First-principles data

CaP6N12H4 (space group Cmce) / r²SCAN / bulk-to-shear modulus ratio 1.40 / longitudinal elastic wave velocity (v_l) 8.53 km s⁻¹ / S-wave velocity V_S 5.16 km s⁻¹ / average sound velocity 5.70 km s⁻¹ / Debye temp. 781 K / amorphous limit of the lattice thermal conductivity 2.2 W/(m·K)
monoclinic CaCoC (space group P2_1/c, No. 14) / r²SCAN (remark: metallic, and in good metals electrons carry most of the heat) / bulk-to-shear modulus ratio 2.40 / longitudinal elastic wave velocity (v_l) 6.27 km s⁻¹ / S-wave velocity V_S 3.24 km s⁻¹ / average sound velocity 3.63 km s⁻¹ / Debye temp. 445 K / amorphous limit of the lattice thermal conductivity 1.2 W/(m·K)
tetragonal Sc4RuCu3 (space group P4/mmm, No. 123) / r²SCAN (remark: metallic, and in good metals electrons carry most of the heat) / bulk-to-shear modulus ratio 2.25 / longitudinal elastic wave velocity (v_l) 5.38 km s⁻¹ / S-wave velocity V_S 2.84 km s⁻¹ / average sound velocity 3.18 km s⁻¹ / Debye temp. 369 K / amorphous limit of the lattice thermal conductivity 0.94 W/(m·K)
YMgRhAg (space group F-43m) / r²SCAN (remark: metallic, and in good metals electrons carry most of the heat) / bulk-to-shear modulus ratio 4.23 / longitudinal elastic wave velocity (v_l) 4.15 km s⁻¹ / S-wave velocity V_S 1.76 km s⁻¹ / average sound velocity 1.99 km s⁻¹ / Debye temp. 221 K / amorphous limit of the lattice thermal conductivity 0.59 W/(m·K)
half-Heusler NbCoSb (space group F-43m) / r²SCAN (remark: metallic, and in good metals electrons carry most of the heat) / bulk-to-shear modulus ratio 2.90 / longitudinal elastic wave velocity (v_l) 5.33 km s⁻¹ / S-wave velocity V_S 2.59 km s⁻¹ / average sound velocity 2.91 km s⁻¹ / Debye temp. 334 K / amorphous limit of the lattice thermal conductivity 0.87 W/(m·K)
rhombohedral SrLaAsTe (space group R3m, No. 160) / r2SCAN+rVV10 / bulk-to-shear modulus ratio 1.59 / longitudinal elastic wave velocity (v_l) 4.14 km s⁻¹ / S-wave velocity V_S 2.42 km s⁻¹ / average sound velocity 2.68 km s⁻¹ / Debye temp. 249 K / amorphous limit of the lattice thermal conductivity 0.48 W/(m·K)
tetragonal La2FeIr4Ge3 (space group P-4m2, No. 115) / r²SCAN (remark: metallic, and in good metals electrons carry most of the heat) / bulk-to-shear modulus ratio 2.86 / longitudinal elastic wave velocity (v_l) 4.46 km s⁻¹ / S-wave velocity V_S 2.18 km s⁻¹ / average sound velocity 2.45 km s⁻¹ / Debye temp. 275 K / amorphous limit of the lattice thermal conductivity 0.70 W/(m·K)
Sr2Mg2Ag (space group C2/c) / r²SCAN (remark: metallic, and in good metals electrons carry most of the heat) / bulk-to-shear modulus ratio 2.35 / longitudinal elastic wave velocity (v_l) 3.45 km s⁻¹ / S-wave velocity V_S 1.80 km s⁻¹ / average sound velocity 2.01 km s⁻¹ / Debye temp. 189 K / amorphous limit of the lattice thermal conductivity 0.39 W/(m·K)
CaPt2Ga2 (space group P4/nmm) / r²SCAN (remark: metallic, and in good metals electrons carry most of the heat) / bulk-to-shear modulus ratio 3.72 / longitudinal elastic wave velocity (v_l) 3.98 km s⁻¹ / S-wave velocity V_S 1.77 km s⁻¹ / average sound velocity 2.00 km s⁻¹ / Debye temp. 225 K / amorphous limit of the lattice thermal conductivity 0.60 W/(m·K)
tetragonal CrTi4N5 (space group I4/mmm, No. 139) / r²SCAN (remark: metallic, and in good metals electrons carry most of the heat) / bulk-to-shear modulus ratio 1.46 / longitudinal elastic wave velocity (v_l) 9.95 km s⁻¹ / S-wave velocity V_S 5.96 km s⁻¹ / average sound velocity 6.59 km s⁻¹ / Debye temp. 930 K / amorphous limit of the lattice thermal conductivity 2.7 W/(m·K)
tetragonal Sc3RhPd2 (space group P4/mmm, No. 123) / r²SCAN (remark: metallic, and in good metals electrons carry most of the heat) / bulk-to-shear modulus ratio 3.29 / longitudinal elastic wave velocity (v_l) 5.06 km s⁻¹ / S-wave velocity V_S 2.35 km s⁻¹ / average sound velocity 2.65 km s⁻¹ / Debye temp. 304 K / amorphous limit of the lattice thermal conductivity 0.81 W/(m·K)
tetragonal Y5Ag2Te (space group I4/mcm, No. 140) / r²SCAN (remark: metallic, and in good metals electrons carry most of the heat) / bulk-to-shear modulus ratio 2.27 / longitudinal elastic wave velocity (v_l) 3.93 km s⁻¹ / S-wave velocity V_S 2.07 km s⁻¹ / average sound velocity 2.32 km s⁻¹ / Debye temp. 230 K / amorphous limit of the lattice thermal conductivity 0.50 W/(m·K)
cubic perovskite BaRuO3 / r²SCAN (remark: metallic, and in good metals electrons carry most of the heat) / bulk-to-shear modulus ratio 1.74 / longitudinal elastic wave velocity (v_l) 6.44 km s⁻¹ / S-wave velocity V_S 3.67 km s⁻¹ / average sound velocity 4.08 km s⁻¹ / Debye temp. 516 K / amorphous limit of the lattice thermal conductivity 1.4 W/(m·K)
monoclinic Ca3LaNi2 (space group C2/m, No. 12) / r2SCAN+rVV10 (remark: metallic, and in good metals electrons carry most of the heat) / bulk-to-shear modulus ratio 2.09 / longitudinal elastic wave velocity (v_l) 3.55 km s⁻¹ / S-wave velocity V_S 1.92 km s⁻¹ / average sound velocity 2.14 km s⁻¹ / Debye temp. 208 K / amorphous limit of the lattice thermal conductivity 0.44 W/(m·K)
monoclinic Cr2Ni6Pd (space group C2/m, No. 12) / r²SCAN (remark: metallic, and in good metals electrons carry most of the heat) / bulk-to-shear modulus ratio 2.07 / longitudinal elastic wave velocity (v_l) 5.85 km s⁻¹ / S-wave velocity V_S 3.17 km s⁻¹ / average sound velocity 3.54 km s⁻¹ / Debye temp. 467 K / amorphous limit of the lattice thermal conductivity 1.3 W/(m·K)
tetragonal LuAu2 (space group I4/mmm, No. 139) / r²SCAN (remark: metallic, and in good metals electrons carry most of the heat) / bulk-to-shear modulus ratio 2.53 / longitudinal elastic wave velocity (v_l) 3.40 km s⁻¹ / S-wave velocity V_S 1.73 km s⁻¹ / average sound velocity 1.94 km s⁻¹ / Debye temp. 213 K / amorphous limit of the lattice thermal conductivity 0.52 W/(m·K)